| Compound | Space group | Case | Theory | Remark | Weakest principal silicon-29 hyperfine coupling [MHz] | ²⁹Si A-tensor principal component of second-largest magnitude [MHz] | Largest-magnitude principal value of the ²⁹Si hyperfine tensor [MHz] |
|---|---|---|---|---|---|---|---|
| Si | - | interstitial Ca, charge +1, spin 1/2, about C3v symmetry, nucleus: Si with 4 Si at 2.31 to 2.51 Å and 1 Ca at 2.55 Å, 2.55 Å from the atom with the most spin | HSE | probably depends on the cell's size; the isotropic part lacks core polarization | -116 | -116 | -123 |
| 4H-SiC | P6$_{3}$mc | defect pair of a vacant Si site and interstitial F, 4H polytype, charge -2, spin 1/2, on the quasi-cubic site of Si, about Cs symmetry, nucleus: Si with 4 C at 1.83 to 1.90 Å, 1.83 Å from the atom with the most spin | HSE | the isotropic part lacks core polarization | 31.1 | 32.9 | 35.4 |